Computed values

At the HSE06 level, N on O's site next to Nb on Hf's site in monoclinic HfO2 [P21/c] (charge -1, spin 1/2, on the O site with 4 Hf at a mean 2.20 Å, about C1 symmetry) shows a total hafnium spin population of 0.05 electrons, a total nitrogen spin population of 0.02 electrons, a total niobium spin population of 0.76 electrons and a total oxygen spin population of 0.17 electrons.
According to DD-r2SCAN, Sn on In's site next to a vacancy of P in zinc-blende InP [F-43m] (in its lowest form at each charge) has a (0/2+) defect level above the top of the valence band of 0.76 eV, a d(ET − EV)/dp, +2/0 level of -64 meV/GPa and a shift per unit pressure of the (+2/0) trap depth measured from the conduction band edge, EC − ET of 151 meV/GPa.
According to PBEsol on r2SCAN geometries, Ga in solid solution in NZr [Fm-3m] (chemical-potential range limited by precipitation of the pure elements or by vacancies forming spontaneously, without other compounds as competing phases) (remark: not checked against measurements) has an equilibrium Ea for interstitial diffusion from the ground-state site, Zr-rich of 7.79 eV and an equilibrium Ea for interstitial diffusion from the ground-state site, N-rich of 9.85 eV.
At the harmonic transition-state theory on rev-vdW-DF2 level, the reaction CHC(C)N* → CHCC* + N* on Co/Si-terminated CoSi2(110) (remark: this method missed its lab check on barriers) shows a log10 of the rate constant of the forward reaction in s⁻¹ at 200 °C of -0.4, a log10 of the rate constant of the forward reaction in s⁻¹ at 300 °C of 2.1, a log10 of the rate constant of the forward reaction in s⁻¹ at 400 °C of 3.8 and a common logarithm of the rate constant of the back reaction in s⁻¹ per site, at 300 °C and unit coverages of 8.2.
According to r2SCAN+rVV10, the etch step (*Si)2(*SiH)SiH + H(g) → (*Si)(*SiH)SiH2 + *Si• (H• breaking the Si-Si back bond; biaxially strained by -2%) on H/Si(100)-(2×1) with H-Si-Si-H dimers (supercell cross-section 1.14 nm²) has a new Si-H bond length in the product of 1.50 Å.
According to RPBE on r2SCAN geometries, the recoil ejection of GeF from the surface of (100) germanium substrate, originally bare with buckled dimers in a p(2×2) pattern, that has taken up 6.3 × 10¹⁴ F atoms cm⁻² (1.28 nm² cell, 0 K, initial velocity along the outward normal given to the whole GeF unit, which is anchored by 3 Ge-Ge bonds and whose Ge sits 1.64 Å below the top atom) (remark: the same calculation in r2SCAN missed its lab check on differences between elements' cohesive energies) has an energy required to fully detach neutral GeF without re-optimisation of either fragment of 3.71 eV.
According to PBEsol on HSE06 geometries, the complex formed by an Al-for-Zr substitution and a C-for-O substitution in m-O2Zr (charge +2, spin 1/2, on the O site with 3 Zr at a mean 2.09 Å, about C1 symmetry, nucleus: Zr with 7 O at 2.03 to 2.36 Å, 3.41 Å from the atom with the most spin) (remark: the isotropic part is numerically unsure by about 3 MHz; the isotropic part lacks core polarization) has a ⁹¹Zr Fermi contact term A_iso of -7.03 MHz.
At the binary-encounter-Bethe (BEB) theory on G0W0 levels//ωB97X-D3(BJ) level, gaseous SbOCl2 (name: dichlorooxoantimony) (remark: this method missed its lab check) shows a maximum of the total ionization cross section σ_ion(E) for electron collisions of 12.2 Å².
At the r2SCAN+rVV10 level, (001)-oriented polar orthorhombic ZrO2 (space group Pca2_1) between short-circuited titanium-terminated TiB2(0001) electrodes (8 cation planes thick, AlB2-type TiB2 strained to fit the film, abrupt single-domain model, polarization counted from cubic fluorite, at the interface that the polarization points away from) (remark: not checked against measurements; the film became distorted at an interface) shows an interfacial separation (outermost film cations to first electrode plane) of 2.82 Å, a buckling of the interfacial electrode plane of 0.11 Å, an areal charge density σ of the nearer electrode half from Bader analysis of 5.87 e/nm², a Bader atomic charge averaged over the film's outermost O atoms of -1.41 e and a furthest extent of the film's oxygen beyond its last cation layer towards the electrode of 1.62 Å.
According to r²SCAN, an O atom (bonded to 2 In and 1 Zn; 3.41 Å from the defect) at interstitial H (charge -1; as a hydroxyl; nearest metals Zn at 2.5 Å, In at 2.8 Å, In at 3.0 Å, In at 3.1 Å and Zn at 3.2 Å) in a-In–Ga–Zn–O with cation ratio In:Ga:Zn = 2:1:2 (remark: not checked against measurements; a learned potential made the glass; metals trap two of the electrons, and in HSE06 such forms are almost never as stable as charge +1; without the cell's charged background, about 0.2 eV higher per unit of positive charge; with the core hole its sign may differ) has a ΔEB(O 1s, initial state) with respect to the pristine-film O average of -0.17 eV and a ΔEB(O 1s, initial state) with respect to the same site in the defect-free cell of -0.15 eV.
At the LAK on r2SCAN geometries level, an In atom (bonded to 6 O; 3.76 Å from the defect) at interstitial H (charge +1; as a hydroxyl; nearest metals Zn at 2.2 Å, Zn at 2.4 Å, Zn at 2.4 Å, Zn at 2.5 Å and Zn at 3.2 Å) in a-In–Ga–Zn–O with cation ratio In:Ga:Zn = 2:1:3 (remark: such values missed their lab check, which had only other elements; a learned potential made the glass; includes a lasting rearrangement of the glass) shows a C_Q (e²qQ/h) of ¹¹⁵In of -371 MHz.
At the HISS level, interstitial O near the Si(001)/Si2N2O interface (4.4 Å from interface 1 on the amorphous Si2N2O side, Fermi level at the Si VBM, O2 molecules as reference, 2 Si neighbours (q = 0), 3 Si neighbours (q = -2)) (remark: one site in one model; not converged with the cell's size; not checked against measurements) shows an E_form(q = -2) of 1.50 eV.
At the transition-state theory on HSE06-D3(BJ)//r2SCAN+rVV10 with a ωB97M-V cluster correction level, the reaction N-H* + GeH4 → N-GeH3* + H2 (first ligand exchange) on (0001) face of β-Si3N4 bearing 6.0 NH2 and 6.0 NH per 100 Å² (slab area 1.50 nm² per cell) (remark: r2SCAN+rVV10 missed its lab check on barriers) shows a lg(k/s⁻¹) for passage over the barrier from the adsorbed state at 300 °C of -5.3 and a lg(k/s⁻¹) for passage over the barrier from the adsorbed state at 400 °C of -2.9.
According to LAK on r2SCAN geometries, a Ga atom (bonded to 4 O; 3.32 Å from the defect) at two interstitial H from a split H2 (charge 0; as one H on metal and a hydroxyl; the metals nearest to either H are In at 1.7 Å, Ga at 2.5 Å, In at 2.7 Å, In at 2.8 Å and In at 3.0 Å) in amorphous ternary oxide containing indium and gallium in a mole ratio of 2 to 1 (remark: such values missed their lab check; a learned potential made the glass) has a ⁷¹Ga quadrupole coupling C_Q (eQV_zz/h) of 25.2 MHz.
At the CCSD(T) with measured sublimation enthalpies and rev-vdW-DF2's formation energy of the solid level, the reaction 3 Al(CH3CH(CH2)CH3)3(g) + 2 Ni(PF3)4(g) → Ni2Al3(s) + 9/2 CH3CH(CH3)CH3(g) + 9/2 CH3C(CH2)CH3(g) + 8 PF3(g) shows a reaction enthalpy ΔH at T = 298 K of 0.69 eV.
According to r2SCAN+rVV10, the band of the O-H stretch of hydrogen-bonded OH bonded to Hf and Si (one mode per cell) at the reacting site before the step O-HfI3* + H2O → O-HfI2(OH)* + HI (earlier: HfI4 binds at O-H and loses I as HI) on α-cristobalite SiO2(101) with a single-silanol density of 4.9 nm⁻² (supercell cross-section 1.6 nm²) (remark: not checked against measurements) has an IR intensity per cell with the field normal to the surface of 0.8 km/mol.
At the DD-PBE0 on HSE06 geometries level, a Cr-for-Si substitution in sinoite (N2OSi2) (charge +1, spin 1/2, about C1 symmetry, nucleus: Cr with 1 O at 1.70 Å and 3 N at 1.75 to 1.77 Å, part of the defect and with the most spin) (remark: transition-metal guests' couplings missed their lab check; the orbital term is left out, and may be large) shows a ⁵³Cr isotropic HFCC a_iso of 20.3 MHz and a ⁵³Cr dipolar hyperfine coupling A_dip (A∥ = A_iso + 2A_dip) of -20.4 MHz.
At the HSE06 on r2SCAN geometries level, an O atom (neighbours In at 2.07 Å (which has 5 O), In at 2.21 Å (6 O), In at 2.26 Å (6 O), In at 2.51 Å (5 O); 2.67 Å from the defect) at an O vacancy (charge 0; the missing O was bonded to 4 In; nearest metals In at 1.4 Å, In at 2.0 Å, In at 2.4 Å, In at 2.5 Å and Zn at 3.3 Å) in amorphous ternary oxide containing indium and zinc in a mole ratio of 1 to 1 (remark: such values missed their lab check; a learned potential made the glass) shows a ¹⁷O quadrupole coupling constant (C_Q) of -2.92 MHz and an electric field gradient asymmetry parameter of 0.46.
According to r²SCAN, an O atom (bonded to 3 In and 1 Ga; 3.06 Å from the defect) at an O vacancy holding one H (charge -1; as H on metal; the missing O was bonded to 1 In and 2 Zn; nearest metals Zn at 1.8 Å, Zn at 2.0 Å, In at 2.1 Å, In at 3.3 Å and Ga at 3.4 Å) in a-In–Ga–Zn–O with cation ratio In:Ga:Zn = 3:1:2 (remark: not checked against measurements; a learned potential made the glass; it may ionize in a larger cell; metals trap two of the electrons, and in HSE06 such forms are almost never as stable as charge +1; without the cell's charged background, about 0.2 eV higher per unit of positive charge; with the core hole its sign may differ) has a ΔEB(O 1s, initial state) with respect to the pristine-film O average of 0.42 eV and a ΔEB(O 1s, initial state) with respect to the same site in the defect-free cell of 0.01 eV.
At the RPBE on rescaled r2SCAN geometries level, a free-standing (0001) nanofilm (thickness 2.2 nm) of NbSi2 [P6222] (10-layer slab at 300 K, current in the [10-10] direction) (remark: not checked against measurements) shows a ballistic Landauer conductance per unit width at μ − EF = -0.2 eV of 10.3 G₀/nm, a ballistic Landauer conductance per unit width at μ − EF = -0.1 eV of 10.7 G₀/nm, a ballistic Landauer conductance per unit width at μ − EF = +0.1 eV of 10.2 G₀/nm and a ballistic Landauer conductance per unit width at μ − EF = +0.2 eV of 9.26 G₀/nm.
According to HSE06, the complex formed by a Hf-for-Al substitution and a Si-for-Al substitution in AlN (charge -1, spin 1/2, about Cs symmetry, nucleus: Al with 4 N at 1.88 to 1.90 Å, 5.29 Å from the atom with the most spin, mean of 2 alike) (remark: the isotropic part lacks core polarization) has a ²⁷Al isotropic hyperfine coupling constant of 11.7 MHz and a b(²⁷Al) = (A∥ − A_iso)/2 of 0.71 MHz.
According to RPBE//rev-vdW-DF2, Ru(CO)5 adsorbed on Ru(0001) with a precoverage of 3.8 CO nm⁻² (cell cross-section 1.59 nm^2) (remark: the same calculation in rev-vdW-DF2 missed its lab check on clean surfaces; a ligand is bound by another atom than usual; it may split as it lands; an adsorbed state may be short-lived) has an adsorption energy relative to that on the clean surface (positive = destabilized) of 0.87 eV.
According to r²SCAN, an O atom (bonded to 1 In and 2 Zn; 3.81 Å from the defect) at interstitial H (charge -1; as H on metal; nearest metals Zn at 1.7 Å, In at 2.0 Å, Zn at 2.8 Å, In at 3.3 Å and Zn at 3.4 Å) in a-In–Ga–Zn–O with cation ratio In:Ga:Zn = 1:1:4 (remark: such values missed their lab check; a learned potential made the glass; usually not the lowest form at this charge) has a ¹⁷O quadrupole coupling constant (C_Q) of 5.36 MHz and an electric field gradient asymmetry parameter of 0.55.
At the ωB97M-V/C-PCM//B3LYP-D4 level, hydrolysis of the Si–Ge bond in the SiGe cluster model Si(OH)3-Ge(SiH3)3 by H2O in aqueous solution (associative route in pure H₂O, 3 explicit waters in addition to the reactants) (remark: this method missed its lab check) shows a ΔGRC relative to isolated reactants (T = 25 °C) of 11.5 kJ mol⁻¹, a relative free energy ΔG of the adduct IM1 at 25 °C (separated reactants taken as zero) of 61.3 kJ mol⁻¹, a ΔG_TS2 (Si-Ge breaking + H transfer, T = 25 °C, relative to the free reactants) of 70.8 kJ mol⁻¹, a Gibbs free energy of the second intermediate (bond cleaved, new group on the central atom) relative to the separated reactants at 25 °C of 49.2 kJ mol⁻¹ and a G(product complex) − G(separated reactants) at 25 °C of -64.9 kJ mol⁻¹.